Crystal, Symmetry, Case, Functional, Result, measured
Y2Ni2Al, Immm, -, r²SCAN, formation enthalpy -0.52 eV atom⁻¹, -
As2O3, "P2_1, No. 4", -, r2SCAN+D4, calculated E_g (direct) 3.95 eV, "As2O3 (monoclinic, P21/c): band gap = 4.0 eV"
RuNiLiO4, "C2, No. 5", -, r2SCAN+U, formation enthalpy -1.46 eV atom⁻¹, -
IrCrO4, "P-42_1m, No. 113", -, GGA-PBE, formation enthalpy -1.35 eV atom⁻¹, -
PtPdNa2H6, "Fm-3m, No. 225", -, HSE, total magnetic moment per atom 0.01 Bohr magnetons per atom, -
HfNaI5, "Pnna, No. 52", -, r²SCAN, mean atomic volume 40.7 Å^3/atom, -
VMnOF3, "Amm2, No. 38", -, r2SCAN+rVV10, total magnetic moment per atom 0.50 Bohr magnetons per atom, -
Ni3TeO6, R3, -, r2SCAN+rVV10, crystal density 6.48 g/cm^3; energy above the convex hull of competing phases -33 meV/atom; crystal binding energy relative to isolated atoms 4.66 eV atom⁻¹, -
Er2CaO4, "Fd-3m, No. 227", -, r²SCAN, crystal density 6.80 g/cm^3; energy above the convex hull of competing phases 48 meV/atom, -
Ni2FeMgB2, "P6_2, No. 171", no spin, r²SCAN, crystal density 6.17 g/cm^3; crystal binding energy relative to isolated atoms 4.89 eV atom⁻¹; electronic density of states at the Fermi level N(E_F) 0.771 per eV per atom, -
Co4OBr6, "F-43m, No. 216", -, r2SCAN+U, mean atomic volume 26.7 Å^3/atom, -
Cs2Sc5SbS10, Pm, -, r2SCAN+rVV10, mean atomic volume 24.2 Å^3/atom, -
Bi2RbF7, "C2/m, No. 12", -, DD-r2SCANH with spin-orbit coupling, calculated band gap 7.58 eV, -
Co9Cl, "P4/nmm, No. 129", -, GGA-PBE, crystal density 7.18 g/cm^3; energy above the convex hull of competing phases 70 meV/atom; crystal binding energy relative to isolated atoms 4.68 eV atom⁻¹; electronic density of states at the Fermi level N(E_F) 1.03 per eV per atom, -
Li2CuO4, "C2/m, No. 12", -, GGA-PBE, crystal density 3.45 g/cm^3; energy above the convex hull of competing phases 36 meV/atom; crystal binding energy relative to isolated atoms 3.77 eV atom⁻¹; electronic density of states at the Fermi level N(E_F) 0.20 per eV per atom, -
TlCsF2, "P2_1/m, No. 11", -, r2SCAN+rVV10, incompressibility 25 GPa, -